MFM capacitor at V = 0 (film: Pca21 HfO2 (001), both electrodes: Mo (110)), 8 cation planes thick, bcc Mo strained to fit the film, abrupt single-domain model, polarization counted from cubic fluorite, with 1/2 O removed and 1/2 N added for each outermost cation at its top interface, polarized toward the top interface by r²SCAN+rVV10 (remark: the same calculation in HSE06 missed its lab check) => electron barrier (interface that the polarization points away from) 1.82 eV, electron barrier (interface that the polarization points toward) 1.52 eV, hole barrier (interface that the polarization points away from) 3.14 eV, hole barrier (interface that the polarization points toward) 3.43 eV
surface-hydroxylated m-ZrO2(-111) (4.5 OH_br/nm²), surface Zr atom (bonded to 6 O, and to Cl of the adsorbate; 1.6 Å below the adsorbate-free surface's top heavy atom; one of 2 alike) beside the adsorbed product of the step O-H* + BCl3 → O-BCl2* + HCl, coverage 0.75 per nm² by r²SCAN+rVV10 (remark: the product may have lower forms) => shortest bond length Zr-O 2.01 Å, longest bond length Zr-O 2.30 Å, bond length Zr-Cl (to the adsorbate) 2.85 Å
the reaction Si3H8* → SiH3SiH2* + SiH3* on Si-terminated Mo3Si(110) precovered with 8.9 Si per nm², 1.35 nm² cell by r²SCAN+rVV10//rev-vdW-DF2 (remark: the same calculation in rev-vdW-DF2 missed its lab check on clean surfaces' barriers; it binds differently on the clean surface) => energy of the transition state less that on the clean surface, both relative to the gas 1.95 eV
MFM capacitor at V = 0 (film: Pca21 HfO2 (001), both electrodes: W (110)), 8 cation planes thick, bcc W strained to fit the film, abrupt single-domain model, polarization counted from cubic fluorite, with 1/2 N added for each outermost cation at its top interface, polarized away from the top interface by r²SCAN+rVV10 (remark: not checked against measurements) => out-of-plane polarization in the film's middle as a share of the bulk's 105 %
wurtzite AlN (P63mc), Li on Al's site next to Ti on Al's site, charge 0, spin 1/2, about Cs symmetry, nucleus: N with 3 Al at 1.82 to 1.84 Å and 1 Li at 1.94 Å, 3.33 Å from the atom with the most spin, mean of 2 alike by PBEsol on HSE06 geometries => isotropic ¹⁴N hyperfine coupling a 3.53 MHz, axial ¹⁴N hyperfine coupling b (A∥ = a + 2b) 3.91 MHz, net spin on the atom (in its Voronoi cell) 0.081 electrons
transition state of the gas-phase protolysis Rh(MeCp)(chd) + HI → Rh(chd)I + MeCpH, singlet path; MeCpH: 1-methylcyclopentadiene, chd: 1,3-cyclohexadiene by ωB97X-D3(BJ) => magnitude of the imaginary frequency 917 cm-1, total Hirshfeld charge on the first reactant's atoms 0.41 e
Si-Si bond breaking in SiH2-Si by HF/H3O⁺ in water, edge site, ten-atom Si cage with H termination, (100)-face cluster model, 3 further explicit waters, etchant at 1 mol/L, its parts already together, direct path with no adduct by B3LYP-D4/C-PCM (remark: this method missed its lab check) => Gibbs energy rise at 25 °C (between the two points that set ωB97M-V's barrier) 154.9 kJ/mol
Ia-3 phase of In2O3 with molybdenum incorporated at 3.12% of its indium sites (9.5×10²⁰ dopants per cm³), periodic array of neutral dopants, site beside 6 O, at the undoped r2SCAN lattice, site symmetry -3, no spin-orbit coupling by LAK on r²SCAN geometries (remark: not checked against measurements; another form is close in energy, and other methods may prefer it; dopant states pin the Fermi level, so the carrier count is an estimate) => mean energy of the majority-spin Mo d level in the conduction band (above the valence band edge) 2.27 eV, bottom of the majority-spin Mo d level in the conduction band (above the valence band edge) 2.14 eV, top of the majority-spin Mo d level in the conduction band (above the valence band edge) 2.33 eV, filling of the majority-spin Mo d level in the conduction band 98 %, share on Mo of the majority-spin Mo d level in the conduction band 78 %
substitutional H on an O site in amorphous tin zinc oxide (Sn/Zn = 1/2) by HSE06 (remark: a learned potential made the glass; not checked against measurements) => standard deviation over sites of the lowest single-hop barrier (charge +1, from H on metal to a hydroxyl) 0.21 eV, standard deviation over sites of the lowest single-hop barrier (charge +1, H moves among the metals) 0.61 eV
Aurivillius-phase SrBi2Ta2O9 (Cmc2_1, no. 36), chromium at an interstitial site by HSE06 (remark: a lower state may be missing; this method missed its lab check on levels) => zero phonon line (hole capture at charge +3) 1.88 eV, relaxation energy (hole capture at charge +3) 1.36 eV, mean phonon energy (hole capture at charge +3) 60 meV, classical barrier to nonradiative capture (hole capture at charge +3) 0.05 eV
low quartz (SiO2), fluorine at an interstitial site adjacent to a nitrogen substitutional on oxygen, net spin 1 μB at charge -1 and 0 μB at charge -2 by HSE06 (remark: it has rearranged away from the named sites; the pair isn't bound at some charges; such values missed their lab check) => relaxation energy (charge -1, from the geometry of charge -2) 1.61 eV, relaxation energy (charge -2, from the geometry of charge -1) 2.43 eV
amorphous InGaZnO4 (a-InGaZnO4), O atom (bonded to 2 In, 1 Ga and 1 Zn; 3.26 Å from the defect) at an O vacancy with one H 2.2 Å away (charge -1; as H on metal; the missing O was bonded to 1 In, 1 Ga and 1 Zn; the metals nearest to the vacant site are In at 1.6 Å, Ga at 1.7 Å, Zn at 2.5 Å, Zn at 2.7 Å and Ga at 3.7 Å) by r2SCAN (remark: such values missed their lab check; a learned potential made the glass; metals trap two of the electrons, and in HSE06 such forms are almost never as stable as charge +1) => quadrupole coupling C_Q of ¹⁷O 3.76 MHz, field-gradient asymmetry η 0.68